Calculated properties

Cs2GeCl4 in P21212, (011) surface | r2SCAN+rVV10 | surface energy 0.19 J/m2
Li$_{12}$Ca$_6$PbSi$_5$S$_{24}$ in P222, No. 16 | r2SCAN+rVV10 | bulk modulus 49 GPa
YAP (yttrium orthoaluminate) | r2SCAN+U ΔSCF, scaled to measurement | estimated energy of Ce³⁺'s lowest 4f-5d absorption 4.14 eV
YOs$_2$B$_2$ in I4/mmm, No. 139 | DFT-r2SCAN | magnetic moment 0.00 μB/atom